Simulation summary

monoclinic PdGeSbO₆ (C2/c, #15) was studied in DFT (r2SCAN), where its shortest Ge–O distance equals 1.87 Å, its shortest Sb–O distance equals 1.95 Å and its shortest Pd–O distance equals 2.06 Å.

monoclinic Sc₄Mo₂Si₃C₃ (C2/c, #15) was studied in DFT (r2SCAN), where its volume equals 14.6 Å^3/atom.

LaTiTaO6 (C2) was studied in DFT (r2SCAN), where its elastic constant C44 equals 76.2 GPa, its elastic constant C55 equals 73.6 GPa, its elastic constant C66 equals 36.4 GPa, its elastic constant C15 equals -31.0 GPa, its elastic constant C25 equals -18.0 GPa and its elastic constant C35 equals -46.4 GPa.

Within r²SCAN+rVV10, Ba4P3 (Pbam) is found to have a volume of 33.5 Å^3/atom.

Within r²SCAN+rVV10, tetragonal Ba₈Bi₄O₃ (I4/mmm, #139) is found to have a barium 5d density of states at the Fermi energy per eV per barium atom of 0.24, a bismuth 6s density of states at the Fermi energy per eV per bismuth atom of 0.004, a bismuth 6p density of states at the Fermi energy per eV per bismuth atom of 1.79 and an oxygen 2p density of states at the Fermi energy per eV per oxygen atom of 0.18.

Within r²SCAN+rVV10, tetragonal La₃SiN (P4/mbm, #127) is found to have a CIELAB lightness of 72, a redness (a*) of -3, a yellowness (b*) of -1 and a CIELAB chroma C* of 3.

Sr8TlIn2 (C2/m) was studied in DFT (r2SCAN), where its net magnetic moment μ equals 0.09 μB per atom.

Within DFT (r2SCAN), CsKPoO3 (P-3m1) is found to have an energy above hull (E_hull) of 23 meV/atom, a crystal binding energy relative to isolated atoms of 3.47 eV per atom, a D_calc of 5.10 g/cm^3 and a ΔE_f with SOC of -1.353 eV per atom.